At the HISS + transition-state theory with r2SCAN prefactors level, interstitial H in amorphous In-La oxide (In:La = 5:1) (mean over sites) (remark: a learned potential made the glass; not checked against measurements; a larger cell would probably lower r2SCAN's barrier at some sites) shows a log10 hopping rate [s⁻¹], metal-bound H to OH, lowest-E<sub>a</sub> hop, charge state -1, 100 °C of -3.2, a log10 hopping rate [s⁻¹], metal-bound H to OH, lowest-E<sub>a</sub> hop, charge state -1, 250 °C of 1.4 and a log10 hopping rate [s⁻¹], metal-bound H to OH, lowest-E<sub>a</sub> hop, charge state -1, 400 °C of 4.0.
At the DFT (r2SCAN) level, a complex of Se at the S position and an interstitial H atom (Se<sub>S</sub>–H<sub>i</sub>) in 2H-MoS<sub>2</sub> (2H polytype, at the measured lattice, charge -1, atom: Mo with 5 S at 2.40 Å and 1 Se at 2.53 Å, 2.5 Å from the defect) shows a net Bader charge on Mo in the ground state of 1.19 e and a change in Mo Bader charge relative to the perfect crystal of -0.05 e.
At the DFT-LDA level, ZrO<sub>2</sub> (polar orthorhombic, No. 29) doped with Sc on 3.12% of cation sites and Cl on 1.56% of anion sites (stress-free, one Zr<sub>31</sub>ScO<sub>63</sub>Cl SQS, homogeneous ferroelectric reversal along the tetragonal-mediated path) (remark: not checked against measurements) shows a ferroelectric switching energy barrier of 49.2 meV per formula unit, an end-point energy difference of the switching path (final minus initial) at fixed dopant arrangement of 9.2 meV per formula unit and a P<sub>s</sub> = ΔP/2 along the c axis of 55.7 μC cm⁻².
According to G0W0@r2SCAN + r2SCAN relaxation energies, Ru at the C position (Ru<sub>C</sub>) in Si<sub>2</sub>CN<sub>4</sub> (Aea2, #41) (remark: less sure for a partly filled d or f shell; an unsure finite-size correction; the carriers may be the host's own; a charge may not be stable; the host's gap may be too narrow; not converged with the cell's size; not checked against measurements) has a (2−/3−) charge transition level above the VBM of 5.71 eV and a (3−/4−) charge transition level above the VBM of 6.26 eV.
According to PW6B95-D3(BJ)//ωB97X-D3(BJ), the gas-phase ligand-exchange reaction WBr5 + SiCl4 → WBr4Cl + SiBrCl3 (remark: not checked against measurements; strong spin-orbit coupling is left out) has an enthalpy of the doublet transition state relative to the separated reactants at 298 K of 75.6 kJ/mol.
At the r2SCAN on r2SCAN+rVV10 geometries level, an N atom (in C8H19N2OW; bonded to C and W) of the adsorbed product of the step O-W(NtBu)2(NMe2)* + H2O → O-W(NtBu)2(OH)* + HNMe2 (earlier: W(NtBu)2(NMe2)2 binds at O-H and loses NMe2 as HNMe2) on HfO<sub>2</sub>(-111) (monoclinic, hydroxylated, 2.3 terminal OH nm⁻² + 2.3 bridging OH nm⁻²) (0.76 nm⁻² coverage) (remark: the product may have lower forms) shows a net Bader charge of the nitrogen atom in the ground state of -1.19 e, a Bader charge on N in the core-hole state, including the charge of the hole of -1.09 e and a change in adsorbate Bader electron population from the ground state to the core-hole state (overestimates electron transfer) of 0.31.
At the hybrid DFT (HSE06) level, a complex of a Ga-on-Zn antisite defect and the In vacancy (Ga<sub>Zn</sub>–V<sub>In</sub>) in InGaZnO<sub>4</sub> (P2/m, #10) (ordered cation arrangement, at the In site with 6 O nearest neighbours, mean distance 2.19 Å, net magnetization 2 μB in charge state +2 and 1 μB in charge state +1) (remark: the same atoms are lower as another defect; from an extrapolated curve; such barriers missed their lab check, and real ones can be far lower) shows a classical barrier to electron trapping by the defect in charge state +2, from configuration-coordinate curves of 0.32 eV, a Marcus barrier for electron capture in charge state +2 of 0.39 eV, a classical hole capture barrier at charge +1 from the configuration coordinate diagram of 0.05 eV and an E<sub>b</sub> (Marcus), hole capture, q = +1 of 0.06 eV.
According to DD-PBE0 on HSE06 geometries, a complex of Hf at the Y position and the Y vacancy (Hf<sub>Y</sub>–V<sub>Y</sub>) in cubic Y<sub>2</sub>O<sub>3</sub> (charge -1, spin 1/2, on the Y site with 6 O at a mean 2.28 Å and the Y site with 6 O at a mean 2.28 Å, about C1 symmetry, nucleus: O with 4 Y at 2.27 to 2.37 Å, 2.76 Å from the atom with the most spin) (remark: this charge is never the stable one) has an isotropic hyperfine interaction with the oxygen-17 nucleus of -6.17 MHz, a ¹⁷O dipolar hyperfine coupling T (A∥ = a<sub>iso</sub> + 2T) of -7.07 MHz, a C<sub>Q</sub>(¹⁷O) of -0.55 MHz and a ∫(ρ↑ − ρ↓) dV over the atom's Voronoi cell of 0.038 electrons.
At the DFT (r2SCAN) level, the 19 non-hydroxyl O atoms (those within 4 Å of the defect) at an O vacancy holding two H (charge +2; as one H on metal and a hydroxyl; the missing O was bonded to 3 Ga; nearest metals Ga at 1.9 Å, Ga at 2.2 Å, Ga at 2.3 Å, In at 3.5 Å and Ga at 3.7 Å) in a-InGaO (In:Ga = 1:5) (remark: not checked against measurements; a learned potential made the glass; without the cell's charged background, about 0.2 eV higher per unit of positive charge) shows a mean initial-state ΔE<sub>B</sub>(O 1s) relative to the same atoms with no defect of 0.17 eV.
At the r2SCAN with semicore states level, an O atom (bonded to 4 In at 2.07 to 2.30 Å) (the lower in coupling of 2 such) in amorphous In<sub>2</sub>O<sub>3</sub> (a-In<sub>2</sub>O<sub>3</sub>) (defect-free, melt-quenched sample 5) (remark: such values missed their lab check; a learned potential made the glass) shows a ¹⁷O quadrupolar coupling constant C_Q of -3.05 MHz.
At the optB86b-vdW level, PtSSe/HfS<sub>2</sub> heterobilayer (top/bottom) in AbC/BaC stacking, upper layer S-Pt-Se bottom to top (stacking listed bottom to top, anions in uppercase, layers strained to a common in-plane lattice constant) (remark: not checked against measurements) shows a computed bandgap energy of 0.76 eV.
According to BEEF-vdW on rev-vdW-DF2 geometries, an ordered monolayer of the carboxylic acid C5H10O2 (R-COOH → RCOO* + ½ H2, R = butyl) on bare Cu(110) (3.72 molecules per nm², 1 per cell) (remark: not checked against measurements) has a Φ<sub>bare</sub> of 4.66 eV.
At the PBE0-D3(BJ)//ωB97X-D3(BJ) level, the gas-phase dissociative ionization e⁻ + MoCl5(thf) → MoCl5⁺ + THF + 2 e⁻ (thf: tetrahydrofuran) (remark: not checked against measurements) shows a thermochemical threshold at 0 K of 10.01 eV.
At the ωB97M-V//r2SCAN+rVV10 level, the reaction Cu* + SMe2(g) → Cu(SMe2)* at a top Cu atom (originally bonded to 3 Cl) on CuCl (110) surface (1.60 nm² slab cell) (remark: not checked against measurements; the whole slab distorted, so it may not be the real surface) shows a reaction energy of the ligand uptake step of -0.94 eV.
At the ωB97M-V/SMD//B3LYP-D4 level, the second transition state in the aqueous cleavage of the Si-O bond of Si(C6H5)(OH)2-OSiH3 (a cluster model of a low-k film or a silane's monolayer) by HF with H3O⁺ (3 further explicit waters, etchant at 1 mol/L, its parts already together, associative path; at this point: H transfer) shows a Wiberg index of the scissile Si–O bond to the leaving group of 0.45, a net atomic charge of the silicon centre from intrinsic atomic orbitals of 1.83 e and a charge of the departing O atom in the intrinsic atomic orbital basis of -0.93 e.
According to DD-r2SCAN, a complex of the As vacancy and an interstitial H atom (V<sub>As</sub>–H<sub>i</sub>) in cubic GaAs (spin state with total moment 1 μB for defect charge -1 and 0 μB for defect charge -2) (remark: one charge is never the lowest (negative U); the same atoms are lower as another defect; one vibration describes it poorly; such values missed their lab check) has an accepting-mode phonon energy ħΩ for charge state -1, along the -1/-2 configuration coordinate of 10 meV, a S<sub>HR</sub> in charge state -2, from the geometry of charge state -1 of 61 and an accepting-mode phonon energy ħΩ for charge state -2, along the -1/-2 configuration coordinate of 12 meV.
According to r2SCAN+rVV10//rev-vdW-DF2, Si<sub>3</sub>H<sub>8</sub> adsorbed on the CH<sub>3</sub>O-precovered Si-terminated TaSi<sub>2</sub>(10-12) surface (7.9 CH<sub>3</sub>O/nm²) (slab cell with a surface area of 1.53 nm²) (remark: the same calculation in rev-vdW-DF2 missed its lab check on clean surfaces; the surface itself rearranges; the layer rearranges into a lower form than its reference; an adsorbed state may be short-lived; it may split as it lands; the layer has a lower arrangement that the search missed; the search may have missed a lower arrangement of the layer; may include a further rebuilding of the surface) has an adsorbate binding energy (negative = attractive) of -0.37 eV.
At the ωB97M-V/SMD//B3LYP-D4 level, the first transition state in the aqueous cleavage of the Si-Si bond of SiH(OH)-SiH2 in the ring SiH(OH)(SiH2)4 (a cluster model of amorphous silicon) by OH⁻ (3 further explicit waters, etchant at 1 mol/L, associative path; at this point: Si-O forms and H transfer) shows a WBI of the Si–Si bond to the leaving group of 0.95, a net atomic charge of the silicon centre from intrinsic atomic orbitals of 0.72 e, a charge of the departing Si atom in the intrinsic atomic orbital basis of 0.18 e and a Wiberg index of the developing Si···O bond of 0.09.
At the r2SCAN on r2SCAN+rVV10 geometries level, a surface O atom (bonded to 3 La, and to Si of the adsorbate; 0.7 Å above the adsorbate-free surface's top heavy atom; one of 2 alike) beside reacted Si2Cl6 (split into Cl4Si2 (on La and O) and 2 × Cl (on La)) on La<sub>2</sub>O<sub>3</sub>(0001) (hexagonal phase, clean surface) (0.83 nm⁻² coverage) (remark: other products may be lower; a little less sure, as it converged slowly) shows a Bader charge on O in the core-hole state, including the charge of the hole of -0.91 e.
According to r2SCAN on HSE06 geometries, a complex of Ge at the Al position and Y at the Al position (Ge<sub>Al</sub>–Y<sub>Al</sub>) in alpha-Al<sub>2</sub>O<sub>3</sub> (charge 0, spin 1/2, about C3 symmetry, nucleus: Y with 6 O at 2.07 to 2.27 Å, part of the defect, 2.98 Å from the atom with the most spin) (remark: this charge is never the stable one) has a ∫(ρ↑ − ρ↓) dV over the atom's Voronoi cell of -0.001 electrons.
According to r2SCAN with HSE06 band edges, Ge at the P position (Ge<sub>P</sub>) in ordered Ga<sub>0.25</sub>Al<sub>0.75</sub>P (P-43m, #215) (ordered alloy, under the most favorable growth conditions for the defect, Δμ_Ge = 0 eV and Δμ_P = -1.05 eV relative to the elemental phases) (remark: not converged with the cell's size; not checked against measurements) has a defect formation energy at the valence band maximum (q = +2) of 1.48 eV.
At the LAK on r2SCAN geometries level, an O atom (bonded to 1 Ga and 2 Zn at 1.90 to 1.91 Å) in a-GaZnO (Ga:Zn = 2:1) (defect-free, melt-quenched sample 6) (remark: such values missed their lab check; a learned potential made the glass) shows a ¹⁷O quadrupolar coupling constant C_Q of 5.26 MHz.
At the rev-vdW-DF2 on r2SCAN+rVV10 geometries level, the reaction Si-O + HF → Si-F + H-O of one molecule with one Si-O bond in amorphous Y2Si2O7 (at one 1.67 Å bond picked as typical, with the attacked Si bonded to 4 O, and the leaving O to 2 Si at an angle of 123° to the bond) (remark: barely checked against measurements; a learned potential made the glass; other bonds change too; probably about 0.2 eV too low, to judge by coupled cluster on molecules; the search is unsure in glasses with a metal; the highest of 2 saddles; the H passes by way of another atom; a higher saddle may lie on the way) shows a barrier height ΔE‡ relative to the infinitely separated molecule and glass of 1.52 eV and a reaction barrier measured from the molecule's most stable state beside the bond of 2.42 eV.
At the hybrid DFT (HSE06) level, an interstitial Li atom (Li<sub>i</sub>) in ordered ZnSe<sub>0.25</sub>S<sub>0.75</sub> (P-43m, #215) (chemically ordered alloy) (remark: a lower state may be missing; this method missed its lab check) shows a highest thermodynamically stable charge state of 1 e and a lowest stable net charge of 0.00 e.
At the hybrid DFT (HSE06) level, a complex of a substitutional S dopant and a substitutional Sn dopant (S<sub>Si</sub>–Sn<sub>Si</sub>) in Si-I (charge +1, spin 1/2, about C3v symmetry, nucleus: Si with 4 Si at 2.36 Å, 5.85 Å from the atom with the most spin, mean of 3 alike) (remark: probably depends on the cell's size; the isotropic part lacks core polarization) shows a ²⁹Si principal hyperfine coupling constant (smallest in magnitude) of -12.9 MHz, a ²⁹Si A-tensor principal component of second-largest magnitude of -12.9 MHz and a largest-magnitude principal component of A(²⁹Si) of -14.0 MHz.
At the RPBE on rescaled r2SCAN geometries level, a freestanding 0.68-nm-thick (112)-oriented thin film of NbAs (I4<sub>1</sub>md, #109) (thickness: 6 atomic layers, non-equivalent faces, top termination: Nb, top-side adsorbate: N (ordered, 3.2 atoms/nm²), T = 300 K, J ∥ [1-10]) (remark: not checked against measurements; functionals differ widely on its moments; for the clean film: very sensitive to the Fermi level) shows a fraction of the adsorbate-free film's ballistic conductance along the same lattice direction of 2.01.
According to LAK on r2SCAN geometries, a Zn atom (bonded to 4 O; to 5 O without the defect; 3.08 Å from the defect) at an O vacancy holding one H (charge -1; as H on metal; the missing O was bonded to 2 In and 2 Zn; nearest metals In at 2.2 Å, In at 2.3 Å, Zn at 2.4 Å, Ga at 2.9 Å and Zn at 3.0 Å) in amorphous In-Ga-Zn oxide (In:Ga:Zn = 2:1:3) (remark: such values missed their lab check; a learned potential made the glass; it may ionize in a larger cell; metals trap two of the electrons, and in HSE06 such forms are almost never as stable as charge +1) has a nuclear quadrupole coupling constant C_Q of ⁶⁷Zn of -16.8 MHz.
At the LAK on r2SCAN geometries level, a Ga atom (bonded to 4 O; 3.03 Å from the defect) at interstitial H (charge -1; as a hydroxyl; nearest metals Ga at 2.5 Å, Zn at 2.5 Å, In at 3.0 Å, In at 3.0 Å and Ga at 3.0 Å) in amorphous oxide with a metal composition of In:Ga:Zn = 1:3:6 (remark: such values missed their lab check; a learned potential made the glass; it may ionize in a larger cell; metals trap two of the electrons, and in HSE06 such forms are almost never as stable as charge +1) shows a ⁷¹Ga quadrupolar coupling constant C_Q of 17.2 MHz.
At the hybrid DFT (HSE06) level, an O vacancy with 2 N in place of 2 O beside it near the interface of monoclinic HfO2(001) on amorphous SiO2 (0.7 Å from interface 1 in m-HfO<sub>2</sub>) (remark: one site in one model; involves a charge at which two N have bonded as N2 or its anion; the defect moves or rebonds away from this site) shows a M<sub>tot</sub> (spin) for charge state +5 of 1 μ_B and a maximum on-site spin moment from Hirshfeld partitioning, on N, charge state +5 of 0.59 μ_B.
According to PBEsol (partly with r2SCAN force constants) + T-matrix and Boltzmann transport, an interstitial W atom (W<sub>i</sub>) in cubic BAs (F-43m, #216) (charge state 0, 1×10²⁰ defects per cm³) (remark: the same calculation in r2SCAN missed its lab check; from a small supercell, whose images affect the defect strongly; the force constants are rough) has a mode-averaged phonon-defect scattering rate at ν = 1.5 THz of 3.7 ns⁻¹, a mode-averaged phonon-defect scattering rate at ν = 2 THz of 17 ns⁻¹, a mode-averaged phonon-defect scattering rate at ν = 3 THz of 390 ns⁻¹, a mode-averaged phonon-defect scattering rate at ν = 4 THz of 160 ns⁻¹, a mode-averaged phonon-defect scattering rate at ν = 6 THz of 160 ns⁻¹ and a mode-averaged phonon-defect scattering rate at ν = 8 THz of 120 ns⁻¹.
According to DFT (r2SCAN), cleavage fracture on a (100) plane decorated with Cr_Ti substitutional defects in TiN (Fm-3m, #225) (areal density of Cr 2.79 per nm² (1 every 4 planar primitive cells), neutral cell, cut across a 2.12 Å interlayer gap, mixed Ti/N termination on each face) has an unrelaxed E<sub>sep</sub> (opening δ = 2.2 Å) of 3.217 J/m2 and an ideal work of separation (rigid, fully separated) of 3.469 J/m2.
According to PBEsol on r2SCAN geometries, V substituting for Zr in amorphous Ru<sub>50</sub>Zr<sub>50</sub> (averaged over sites) (remark: the same calculation in r2SCAN missed its lab check; a learned potential made the glass; only 1 site gave a value; sites were chosen for an easy hop of the host's atom) has an E<sub>a</sub>(vacancy hop) − E<sub>a</sub>(Zr self-hop), from barrier difference minus vacancy binding of 0.35 eV.